First-principles data

surface reaction CHOH_ads → HCO_ads + H_ads on single-crystal Mo(111); harmonic transition-state theory on r2SCAN+rVV10//rev-vdW-DF2 (remark: the same calculation in rev-vdW-DF2 missed its lab check on barriers); log10 of the forward rate constant in s⁻¹ at 200 °C 10.4; log10 of the forward rate constant in s⁻¹ at 300 °C 10.9; log10 of the forward rate constant in s⁻¹ at 400 °C 11.3; log10 of the site-normalized backward rate constant in s⁻¹ at unit coverages, 300 °C 0.8
reaction RuCp2* → Ru(Cp)* + (Cp)* on Ru(0001) precovered with 7.5 H per nm², A = 1.59 nm²; harmonic transition-state theory on r2SCAN+rVV10//rev-vdW-DF2 (remark: the same calculation in rev-vdW-DF2 missed its lab check on clean surfaces' barriers; DFT didn't follow the whole path; may be too fast, as any rise to the separated fragments isn't counted); log10 of the forward rate constant in s⁻¹ at 200 °C -2.2; log10 of the forward rate constant in s⁻¹ at 300 °C 0.4; log10 of the forward rate constant in s⁻¹ at 400 °C 2.2; base-10 logarithm of the reaction probability per incident gas molecule at 300 °C, if not blocked by the layer -3.9